## hexagonal FeGa3Sc3Sn2 (P-62m)
r2SCAN results
calculated energy band gap: 0.00 eV

## monoclinic As2Cu (P21/c)
r2SCAN results
pressure coefficient of the band gap dE_g/dP: 13.0 meV/GPa
calculated hydrostatic deformation potential of the gap (dE_g/dlnV): -0.98 eV
calculated direct band gap deformation potential ∂Eg,dir/∂ln V: 0.15 eV
bulk modulus: 75.8 GPa

## YCrO3 (Pnma)
r2SCAN+U results
mean atoms-in-molecules (AIM) charge on Y: 2.24 e
mean atoms-in-molecules (AIM) charge on Cr: 1.85 e
mean atoms-in-molecules (AIM) charge on O: -1.36 e

## TaCrP (P4/nmm)
r2SCAN results
number of 5d electrons per tantalum atom in filled states: 4.2
tantalum 5d band centre (filled states only, Fermi level at zero): -3.44 eV
number of 3d electrons per chromium atom in filled states: 5.3
chromium 3d band centre (filled states only, Fermi level at zero): -2.63 eV
number of 3p electrons per phosphorus atom in filled states: 3.6
phosphorus 3p band centre (filled states only, Fermi level at zero): -5.80 eV